Formula  System  Functional  Remark  Result
bare Ru(10-10)  reaction aniline → C6H6N* + H* (by C-H scission), 0.92 nm² cell  RPBE//r2SCAN+rVV10  r2SCAN+rVV10 missed its lab check on barriers; its electronic state is in doubt; r2SCAN+rVV10's magnetism here may be an artefact  ΔE‡ (from the adsorbed state) 0.35 eV; transition-state energy relative to the separated reactants -0.41 eV
a free-standing (011) film of 5 cation layers cut from monoclinic (P21/c) HfO2  bare  r2SCAN+rVV10  not checked against measurements  ⟨d_bond⟩ in cation layer 1 from the higher-E_vac face 2.050 angstrom; ⟨d_bond⟩ in cation layer 2 from the higher-E_vac face 2.100 angstrom; ⟨d_bond⟩ in cation layer 3 from the higher-E_vac face 2.123 angstrom; ⟨d_bond⟩ in cation layer 4 from the higher-E_vac face 2.119 angstrom; ⟨d_bond⟩ in cation layer 5 from the higher-E_vac face 2.062 angstrom
clean RuAl(110)  C atom (in CH3In; bonded to 3 H and In) of reacted InMe3 (split into CH3In (on Al and Ru) and 2 × CH3 (on Al and Ru)), coverage 1.00 per nm²  r2SCAN on r2SCAN+rVV10 geometries  other products may be lower  ground-state Bader charge of C -0.39 e
low-density non-crystalline InGaZnO4 (mass density 5.53 g/cm³)  O atom (bonded to 2 In, 1 Ga and 1 Zn; 3.60 Å from the defect) at interstitial H (charge +1; as a hydroxyl; nearest metals Zn at 2.3 Å, Zn at 2.4 Å, In at 2.5 Å, Ga at 2.7 Å and Ga at 3.4 Å)  LAK on r2SCAN geometries  such values missed their lab check; a learned potential made the glass; the sign means little, as η is near 1  nuclear quadrupole coupling constant C_Q of ¹⁷O 2.45 MHz
5-layer stack of WSe2 in AbA CaC AbA BcB CaC stacking  sites lettered from the bottom, anions in capitals  rev-vdW-DF2 with spin-orbit coupling  not checked against measurements  site-averaged electrostatic potential difference φ_2 − φ_1 (layers indexed bottom to top) 59.7 mV; site-averaged electrostatic potential difference φ_3 − φ_2 (layers indexed bottom to top) -51.2 mV; site-averaged electrostatic potential difference φ_4 − φ_3 (layers indexed bottom to top) -53.0 mV; site-averaged electrostatic potential difference φ_5 − φ_4 (layers indexed bottom to top) -61.3 mV
a-Ga-Zn-O (cation ratio Ga:Zn = 1:2)  H atom (neighbours Zn at 1.73 Å (which has 4 O), Zn at 1.92 Å (4 O); nearest O at 2.49 and 2.51 Å) with the most spin in its sphere at interstitial H (charge 0; as H on metal; nearest metals Zn at 1.7 Å, Zn at 1.9 Å, Zn at 2.9 Å, Zn at 3.0 Å and Ga at 3.1 Å)  r2SCAN  a learned potential made the glass; this form is never the stable one in HSE06  s contribution to the local spin moment in the PAW sphere 0.173 electrons
non-crystalline SiO2 carrying 4.1 OH per nm² of surface  C atom (in a molecule with no bond to the surface; bonded to 3 H and C) of intact adsorbed BuPO3H2, coverage 0.69 per nm²  r2SCAN+rVV10  one small patch, and a learned potential made the glass; the surface is metastable, as it has a lower form  C-H bond distance 1.09 angstrom; bonded C–C distance 1.52 angstrom; z coordinate relative to the highest non-hydrogen atom of the slab without adsorbate 0.3 angstrom
β-Si3N4(0001) with 6.0 NH2 and 6.0 NH per nm²  reaction N-H* + Si(nPr)Cl3 → N-Si(nPr)Cl2* + HCl (first ligand exchange), 1.50 nm² cell  r2SCAN+rVV10  -  zero-point vibrational energy (ZPVE) correction to the barrier height, measured from the adsorbed state 0.02 eV; zero-point vibrational energy (ZPVE) correction to the TS energy, relative to the separated reactants 0.05 eV; ZPE correction to the adsorption energy of the unreacted adsorbed state 0.03 eV